With r²SCAN, we obtain for Ca2Mg2Cu (11-20) (space group R-3m) (5.2 Å thin film) a density of states within about 0.2 eV of the Fermi energy of 0.720 states/eV per atom.